Within HSE06, a pair made of a phosphorus substitutional and a phosphorus substitutional (P_C–P_C) in diamond (C) (remark: P_C–P_C(0) is lower with its parts further apart) is found to have a (+/0) donor level above the valence band of 3.82 eV and a (+/0) donor level below the conduction band of 1.48 eV.
Within r2SCAN with HSE06 band edges, tantalum-site tungsten (W_Ta) in AlTaO4 (space group C2/m) is found to have a (+/0) donor level above the valence band of 4.09 eV, a (+/0) donor level below the conduction band of 1.65 eV, a (0/−) acceptor level above the valence band of 5.16 eV and a (0/−) acceptor level below the conduction band of 0.58 eV.
Cu on Zr's site in ZrO2 (space group Pca21) was studied in r2SCAN with HSE06 band edges (remark: further charges may be stable), where its (2−/3−) triple acceptor level above the valence band equals 3.69 eV.
A pair made of germanium-site phosphorus and germanium-site yttrium (P_Ge–Y_Ge) in alpha-quartz GeO2 (space group P3121) was studied in PBE0 (remark: the host may rearrange around P_Ge–Y_Ge(-2); at or just beyond a band edge in HSE06), where its (0/2−) transition level above the valence band equals 5.97 eV and its (0/2−) transition level below the conduction band equals 0.33 eV.
Within r2SCAN with HSE06 band edges, antisite fluorine on the nitrogen sublattice (F_N) in Ba2BN2F (space group Pnma) (crystallographic site 4c, frac. coords. [0.31, 0.25, 0.74]) is found to have a (2+/0) transition level above the valence band of 0.95 eV, a (0/−) acceptor level below the conduction band of 0.34 eV and a (−/2−) double acceptor level below the conduction band of 0.01 eV.
Antisite vanadium on the calcium sublattice in CaV2O6 (space group C2/m) was studied in DD-RSH-CAM (remark: further charges may be stable), where its (3+/2+) triple donor level above the valence band equals 0.87 eV, its (+/−) transition level above the valence band equals 4.19 eV and its (+/−) transition level below the conduction band equals 2.22 eV.
Sb vacancy in InAlSb2 (space group I-42d) was studied in DD-RSH-CAM, where its (+/−) transition level above the valence band equals 0.64 eV, its (+/−) transition level below the conduction band equals 0.78 eV, its (−/3−) transition level above the valence band equals 1.14 eV and its (−/3−) transition level below the conduction band equals 0.28 eV.
Within DD-RSH-CAM, Mg vacancy in Mg2Cd2Te3Se (space group C2) (remark: further charges may be stable) is found to have a (3+/2+) triple donor level above the valence band of 0.09 eV.
Within r2SCAN+rVV10 with HSE06 band edges, silver-site manganese (Mn_Ag) in BaAgSb (space group P63/mmc) is found to have a (+/0) donor level above the valence band of 0.20 eV and a (+/0) donor level below the conduction band of 0.30 eV.
Antisite arsenic on the indium sublattice (As_In) in ordered In0.75Al0.25As (space group P-43m) was studied in HSE06, where its (2+/+) double donor level above the valence band equals 0.47 eV, its (2+/+) double donor level below the conduction band equals 0.56 eV, its (+/0) donor level above the valence band equals 0.83 eV and its (+/0) donor level below the conduction band equals 0.21 eV.
Tantalum-site tungsten (W_Ta) in Sr4Ta2O9 (space group P63/m) was studied in DD-RSH-CAM, where its (2−/3−) triple acceptor level above the valence band equals 6.72 eV and its (2−/3−) triple acceptor level below the conduction band equals 0.89 eV.
Within HSE06, a pair made of oxygen-site nitrogen and the aluminum vacancy (N_O–V_Al) in rhombohedral perovskite LaAlO3 is found to have a (2+/+) double donor level above the valence band of 1.76 eV, a (2+/+) double donor level below the conduction band of 3.71 eV, a (+/3−) transition level above the valence band of 2.58 eV, a (+/3−) transition level below the conduction band of 2.88 eV, a (3−/4−) transition level above the valence band of 2.84 eV and a (3−/4−) transition level below the conduction band of 2.62 eV.
O vacancy in Na3VO4·3H2O (space group R3) (site 3a at 0 0 0.81) was studied in HSE06 (remark: further charges may be stable), where its (2+/+) double donor level above the valence band equals 3.42 eV, its (2+/+) double donor level below the conduction band equals 2.28 eV and its (+/0) donor level above the valence band equals 3.72 eV.
Within r2SCAN+rVV10 with HSE06 band edges, interstitial Cd in MgCdTe2 (space group Cm) (remark: further charges may be stable) is found to have a (2+/0) transition level above the valence band of 1.60 eV and a (2+/0) transition level below the conduction band of 0.78 eV.
Within DD-RSH-CAM, Sb on In's site in InAl4Sb5 (space group Imm2) is found to have a (2+/+) double donor level above the valence band of 0.39 eV, a (+/0) donor level above the valence band of 0.75 eV, a (0/−) acceptor level above the valence band of 1.51 eV and a (0/−) acceptor level below the conduction band of 0.12 eV.
Within DD-RSH-CAM, Sn on Bi's site in Sr2Bi2O2Se3 (space group C2/m) (remark: further charges may be stable) is found to have a (+/−) transition level above the valence band of 0.58 eV and a (+/−) transition level below the conduction band of 1.22 eV.
Within HSE06, calcium-site nickel (Ni_Ca) in orthorhombic Ca2Si (crystallographic site 4c, frac. coords. [0.15, 0.25, 0.58]) is found to have a (0/−) acceptor level above the valence band of 0.16 eV and a (0/−) acceptor level below the conduction band of 0.55 eV.
Titanium-site gallium (Ga_Ti) in Ti2O(PO4)2 (space group P-1) (Wyckoff position 2i (0.14, 0.38, 0.31)) was studied in HSE06 (remark: further charges may be stable), where its (+/0) donor level above the valence band equals 0.46 eV and its (+/0) donor level below the conduction band equals 4.33 eV.
Within r2SCAN with HSE06 band edges, the platinum vacancy (V_Pt) in Ba2PtZrO6 (space group Fm-3m) (remark: further charges may be stable) is found to have a (3−/4−) transition level above the valence band of 0.96 eV and a (3−/4−) transition level below the conduction band of 2.35 eV.
Experiment gives GaN (P63mc) a defect level above the valence band of 0.6 eV (for As, donor-like state, approximate value). Within HSE06, nitrogen-site arsenic (As_N) in α-GaN (remark: further charges may be stable) is found to have a (+/0) donor level above the valence band of 0.50 eV and a (+/0) donor level below the conduction band of 2.70 eV.
Titanium-site niobium (Nb_Ti) in Ruddlesden–Popper Nd2Ti2O5S2 was studied in r2SCAN with HSE06 band edges (remark: further charges may be stable; 4f levels left out), where its (+/0) donor level above the valence band equals 2.02 eV and its (+/0) donor level below the conduction band equals 0.00 eV.
Antisite bismuth on the aluminum sublattice in mullite-type Bi₂Al₄O₉ (Wyckoff 4e, x = 0, y = 0, z = 0.26) was studied in r2SCAN with HSE06 band edges (remark: further charges may be stable), where its (2+/0) transition level above the valence band equals 2.02 eV, its (2+/0) transition level below the conduction band equals 2.07 eV and its (−/2−) double acceptor level below the conduction band equals 0.16 eV.
Within r2SCAN+rVV10 with HSE06 band edges, the oxygen vacancy (V_O) in Au2(SeO3)2(SeO4) (space group Cmc21) (site 4a: 0 0.29 0.81) (remark: further charges may be stable) is found to have a (2+/0) transition level above the valence band of 0.58 eV and a (2+/0) transition level below the conduction band of 2.09 eV.
Within r2SCAN with HSE06 band edges, the gallium self-interstitial (Ga_i) in ordered Ga0.875Al0.125P (space group F-43m) (remark: further charges may be stable) is found to have a (3+/+) transition level above the valence band of 0.67 eV and a (3+/+) transition level below the conduction band of 1.60 eV.